formula & symmetry & functional & conduction-band effective mass [m_e] \\
\hline
AgSr$_{2}$As & No. 166 & WC & 0.25 \\